Cs2InI5 (P4/mmm) | PET-OMat-S (machine-learned potential) | shear modulus (VRH average): 2.44 GPa | VRH Young's modulus: 6.56 GPa | elastic stiffness c11: 14.01 GPa | elastic stiffness c12: 1.12 GPa | elastic stiffness c13: 2.93 GPa | elastic stiffness c33: 23.12 GPa